monoclinic CuInSTe (No. 9), (010) slab, d_slab = 8.2 Å by WC → ionization energy 5.03 eV
SiAsS, 2D sheet by r2SCAN → ionization energy 5.75 eV
NbTeSeI2 (C2/m), sheet, 1 layer by TASK → ionization energy 4.98 eV
rhombohedral CsBiSTe (No. 160), (11-20) slab, d_slab = 10.9 Å by r2SCAN → ionization energy 4.11 eV